At the GFN1-xTB (tight binding) level, monoclinic TiNbSe4 [P2/m] (+1% biaxial strain parallel to (001)) (remark: doubtful: it relaxed to a cell whose proportions differ from the given one's by over 8%) shows a lowest optical phonon frequency at Γ (imaginary shown as negative) of 57.54 cm⁻¹.

According to HSE06, Pt5Au [P4/mmm] (at 5 GPa) has a lowest optical phonon frequency at Γ (imaginary shown as negative) of 55.89 cm⁻¹.

According to PBEsol, Cd6S5Se [R3m] has a lowest optical phonon frequency at Γ (imaginary shown as negative) of 23.77 cm⁻¹.

According to HSE06, tetragonal Na2MgSiSe4 [I-42m] has a lowest optical phonon frequency at Γ (imaginary shown as negative) of 61.89 cm⁻¹.